Task: estimate the HSE06 result for FeCuSn [Cmcm].
Answer: volume 16 Å³ per atom

Task: estimate the r2SCAN result for Sb6TeSe3 [Pm] (+3.6% biaxial strain in the (100) plane).
Answer: volume 31 Å³ per atom